r²SCAN gives La3Al2Sn2 in Immm, no. 71 a number of electrons in occupied 5d states per La atom of 2.2, an occupied La 5d band centre relative to EF of -1.54 eV, a number of electrons in occupied 4f states per La atom of 0.1, an occupied La 4f band centre relative to EF of -1.44 eV, a number of electrons in occupied 3p states per Al atom of 2.2 and an occupied Al 3p band centre relative to EF of -2.44 eV. r2SCAN+rVV10 gives BaPt2BiSb in P21/m a number of electrons in occupied 5p states per Ba atom of 6.0, an occupied Ba 5p band centre relative to EF of -13.52 eV, a number of electrons in occupied 5d states per Pt atom of 9.2, an occupied Pt 5d band centre relative to EF of -3.25 eV, a number of electrons in occupied 6s states per Bi atom of 1.8 and an occupied Bi 6s band centre relative to EF of -11.18 eV. r²SCAN gives LaNiAl in P21/c, no. 14 a number of electrons in occupied 5d states per La atom of 2.3, an occupied La 5d band centre relative to EF of -2.22 eV, a number of electrons in occupied 4f states per La atom of 0.2, an occupied La 4f band centre relative to EF of -1.57 eV, a number of electrons in occupied 3d states per Ni atom of 8.9 and an occupied Ni 3d band centre relative to EF of -2.19 eV. r²SCAN gives Ba2MgNiIn6 in R-3m, no. 166 a number of electrons in occupied 5p states per Ba atom of 6.0, an occupied Ba 5p band centre relative to EF of -14.31 eV, a number of electrons in occupied 3d states per Ni atom of 9.0, an occupied Ni 3d band centre relative to EF of -1.88 eV, a number of electrons in occupied 5s states per In atom of 1.3 and an occupied In 5s band centre relative to EF of -5.37 eV. r2SCAN+U+rVV10 predicts that MnBr2 in R-3m, no. 166 has a number of electrons in occupied 3d states per Mn atom of 5.2, a band center ε_3d − E_VBM of occupied Mn states of -3.29 eV, a number of electrons in occupied 4p states per Br atom of 5.6 and a band center ε_4p − E_VBM of occupied Br states of -2.26 eV. r²SCAN predicts that lanarkite-type Pb2O(SeO4) has a number of electrons in occupied 2p states per O atom of 4.9 and a band center ε_2p − E_VBM of occupied O states of -2.81 eV. r2SCAN+rVV10 gives Sn6TeSe3S2 in C2/m, no. 12 a number of electrons in occupied 5s states per Sn atom of 1.8, an occupied Sn 5s band centre relative to EF of -6.39 eV, a number of electrons in occupied 5p states per Sn atom of 1.8, a number of electrons in occupied 5s states per Te atom of 1.8, an occupied Te 5s band centre relative to EF of -11.63 eV and a number of electrons in occupied 5p states per Te atom of 4.3. r2SCAN+rVV10 gives RbHoS2 in R-3m, no. 166 a number of electrons in occupied 4p states per Rb atom of 6.0, a band center ε_4p − E_VBM of occupied Rb states of -10.18 eV, a number of electrons in occupied 5d states per Ho atom of 1.8, a number of electrons in occupied 3p states per S atom of 4.9 and a band center ε_3p − E_VBM of occupied S states of -1.47 eV. r²SCAN gives LaIrGeP in P4/nmm, no. 129 a number of electrons in occupied 5d states per La atom of 2.0, a number of electrons in occupied 4f states per La atom of 0.2, an occupied La 4f band centre relative to EF of -1.86 eV, a number of electrons in occupied 5d states per Ir atom of 8.1, an occupied Ir 5d band centre relative to EF of -3.20 eV and a number of electrons in occupied 4s states per Ge atom of 1.3. r²SCAN predicts that TiRhPdCu in Pmmm has a number of electrons in occupied 3d states per Ti atom of 2.8, an occupied Ti 3d band centre relative to EF of -3.15 eV, a number of electrons in occupied 4d states per Rh atom of 8.4, an occupied Rh 4d band centre relative to EF of -3.19 eV, a number of electrons in occupied 4d states per Pd atom of 9.3 and an occupied Pd 4d band centre relative to EF of -4.10 eV. r²SCAN gives Ba6Gd2W3O18 in R-3m, no. 166 a number of electrons in occupied 5p states per Ba atom of 5.9, a band center ε_5p − E_VBM of occupied Ba states of -10.87 eV, a number of electrons in occupied 5d states per Gd atom of 1.4, a band center ε_5d − E_VBM of occupied Gd states of -2.61 eV, a number of electrons in occupied 4f states per Gd atom of 7.1 and a band center ε_4f − E_VBM of occupied Gd states of -1.84 eV. r2SCAN+rVV10 gives Cs4KTl3Br8 in R-3m, no. 166 a number of electrons in occupied 6p states per Tl atom of 0.8, a number of electrons in occupied 4p states per Br atom of 5.6 and a band center ε_4p − E_VBM of occupied Br states of -1.21 eV. r²SCAN gives Ba2Pd6SnB in R-3m, no. 166 a number of electrons in occupied 5p states per Sn atom of 3.1, an occupied Sn 5p band centre relative to EF of -2.75 eV, a number of electrons in occupied 2p states per B atom of 2.5 and an occupied B 2p band centre relative to EF of -4.06 eV. r²SCAN gives LaPaGe2O8 in I-4m2, no. 119 a number of electrons in occupied 5f states per Pa atom of 1.4, a band center ε_5f − E_VBM of occupied Pa states of -1.81 eV, a number of electrons in occupied 4s states per Ge atom of 0.6, a band center ε_4s − E_VBM of occupied Ge states of -6.63 eV, a number of electrons in occupied 4p states per Ge atom of 0.9 and a band center ε_4p − E_VBM of occupied Ge states of -3.64 eV. r²SCAN gives BaPbAl4O8 in Imm2, no. 44 a number of electrons in occupied 5p states per Ba atom of 5.9, a band center ε_5p − E_VBM of occupied Ba states of -10.99 eV, a number of electrons in occupied 6s states per Pb atom of 1.8, a band center ε_6s − E_VBM of occupied Pb states of -5.01 eV, a number of electrons in occupied 6p states per Pb atom of 0.9 and a band center ε_6p − E_VBM of occupied Pb states of -2.80 eV. r²SCAN predicts that TmRhIn in P-62m has a number of electrons in occupied 5d states per Tm atom of 2.0, an occupied Tm 5d band centre relative to EF of -2.47 eV, a number of electrons in occupied 4d states per Rh atom of 8.5, an occupied Rh 4d band centre relative to EF of -2.31 eV, a number of electrons in occupied 5s states per In atom of 1.1 and an occupied In 5s band centre relative to EF of -6.10 eV. r²SCAN predicts that Sn2Ge2O7 in P-1 has a number of electrons in occupied 5s states per Sn atom of 1.2, a band center ε_5s − E_VBM of occupied Sn states of -4.82 eV, a number of electrons in occupied 5p states per Sn atom of 0.9, a band center ε_5p − E_VBM of occupied Sn states of -4.65 eV, a number of electrons in occupied 4s states per Ge atom of 0.5 and a band center ε_4s − E_VBM of occupied Ge states of -8.71 eV. r2SCAN+rVV10 predicts that NH4InCl3 in P1, no. 1 has a number of electrons in occupied 2p states per N atom of 4.2, a band center ε_2p − E_VBM of occupied N states of -8.58 eV, a number of electrons in occupied 1s states per H atom of 0.5, a band center ε_1s − E_VBM of occupied H states of -8.58 eV, a number of electrons in occupied 5s states per In atom of 1.4 and a band center ε_5s − E_VBM of occupied In states of -3.04 eV. r²SCAN predicts that GeSi2As4 in I-42m, no. 121 has a number of electrons in occupied 4s states per Ge atom of 1.4, a band center ε_4s − E_VBM of occupied Ge states of -9.54 eV, a number of electrons in occupied 4p states per Ge atom of 2.5, a number of electrons in occupied 3p states per Si atom of 2.5, a number of electrons in occupied 4s states per As atom of 1.7 and a band center ε_4s − E_VBM of occupied As states of -10.95 eV. r²SCAN gives LaMgAg4In2 in R-3m, no. 166 a number of electrons in occupied 5d states per La atom of 2.2, an occupied La 5d band centre relative to EF of -1.80 eV, a number of electrons in occupied 4f states per La atom of 0.1, an occupied La 4f band centre relative to EF of -1.75 eV, a number of electrons in occupied 4d states per Ag atom of 9.8 and an occupied Ag 4d band centre relative to EF of -5.18 eV. r²SCAN predicts that Mg3(BO3)2 in Pnnm has a number of electrons in occupied 2p states per B atom of 1.0, a band center ε_2p − E_VBM of occupied B states of -4.45 eV, a number of electrons in occupied 2p states per O atom of 5.2 and a band center ε_2p − E_VBM of occupied O states of -2.55 eV. r²SCAN predicts that Na4LiBiO5 in C2/m has a number of electrons in occupied 6s states per Bi atom of 1.0, a band center ε_6s − E_VBM of occupied Bi states of -8.12 eV, a number of electrons in occupied 6p states per Bi atom of 1.2, a band center ε_6p − E_VBM of occupied Bi states of -3.25 eV, a number of electrons in occupied 2p states per O atom of 5.2 and a band center ε_2p − E_VBM of occupied O states of -1.24 eV. r2SCAN+rVV10 predicts that Rb2NaOBr in P4/mmm, no. 123 has a number of electrons in occupied 4p states per Rb atom of 6.0, a band center ε_4p − E_VBM of occupied Rb states of -11.15 eV, a number of electrons in occupied 2p states per O atom of 5.4, a band center ε_2p − E_VBM of occupied O states of -0.58 eV, a number of electrons in occupied 4p states per Br atom of 5.7 and a band center ε_4p − E_VBM of occupied Br states of -3.62 eV. r2SCAN+rVV10 gives C15H13Cl2N3O5Pt in P-1 a number of electrons in occupied 2p states per C atom of 2.6, a band center ε_2p − E_VBM of occupied C states of -5.95 eV, a number of electrons in occupied 2p states per O atom of 4.7, a band center ε_2p − E_VBM of occupied O states of -4.48 eV, a number of electrons in occupied 3p states per Cl atom of 3.5 and a band center ε_3p − E_VBM of occupied Cl states of -3.78 eV.